{"formula": "tetragonal Sr2MnFeO6", "sg": "P4/mmm", "case": "shear strain of +1.5% between the [110] and [001] directions", "xc": "DFT (PBE)", "magnetic moment per atom [μB/atom]": 0.67}
{"formula": "zinc-blende GaP", "sg": "F-43m", "case": "+3% shear strain between [110] and [001]", "xc": "DFT (PBEsol)", "harmonic average of the effective mass of holes over crystal directions [m_e]": 0.220, "strain-induced change in total energy [meV/atom]": 3.827, "shear stress [GPa]": 2.037, "experiment": "unstrained GaP (cubic, F-43m): hole mass = 0.6 m_e"}
{"formula": "orthorhombic RhIrO4", "sg": "Cmmm", "case": "biaxially strained by +2% in the (100) plane", "xc": "PET-MAD-S 1.6 (machine-learned potential)", "cell volume per atom [Å3/atom]": 10.8}
{"formula": "Mn2Cu3Ni3", "sg": "P4mm", "xc": "PET-OMat-S (machine-learned potential)", "remark": "without LO-TO splitting", "highest Γ-point phonon frequency [cm^-1]": 274}
{"formula": "GeSi4C5", "sg": "Cm", "case": "+3% uniaxial strain along [010], other dimensions held", "xc": "DFT (PBE)", "strain-induced change in total energy [meV/atom]": 13.40, "longitudinal stress in uniaxial tension (+) or compression (−) [GPa]": 13.02}
{"formula": "LiMn2O4", "sg": "Imma", "xc": "r2SCAN meta-GGA", "magnetic moment per atom [μB/atom]": 1.00}
{"formula": "C15 ZrMo2", "sg": "Fd-3m", "case": "-0.8% uniaxial strain along [110]", "xc": "DFT-LDA", "calculated band gap Eg [eV]": 0.00, "experiment": "unstrained ZrMo2 (Laves, Fd-3m): band gap = 0 eV (a metal, no gap)"}
{"formula": "tetragonal Na2TaNbO6", "sg": "P4/mmm", "xc": "DFT (PBE)", "cell volume per atom [Å3/atom]": 12.6}